Calculated properties

a Ca2RaSb2(11-20) slab (P-3m1, #164) (film 10.3 angstroms in thickness) was studied in N12, where its EA equals 2.30 eV.